DFT results

According to N12, trigonal MgHf₂Ni₄Al(101̄0) (P3̄m1) (film 10.7 angstroms in thickness) (remark: doubtful: it includes the strain energy of another functional's geometry) has a specific surface energy of 2.42 J m-2.
At the DFT (PBEsol) level, the (11-20) surface of CaPtZn2 (R3m) (4.4 Å film) shows a specific surface energy of 0.98 J m-2.
At the SCAN+rVV10 level, tetragonal LaPtAuSi₂(100) (P4/nmm) (film 10.8 angstroms in thickness) (remark: doubtful: it includes the strain energy of another functional's geometry) shows a specific surface energy of 1.61 J m-2.
At the DFT (PBEsol) level, tetragonal YbCr₂Si₂(100) (I4/mmm) (film 5.6 angstroms in thickness) (remark: doubtful) shows a specific surface energy of 2.06 J m-2.